## RbAgC2 in P-6m2
a fit to the RPA's screening (on r2SCAN's bands) results
inverse screening length: 1.09 Å⁻¹

## lutetium triiodide in R-3
a fit to the RPA's screening (on r2SCAN's bands) results
inverse screening length: 1.17 Å⁻¹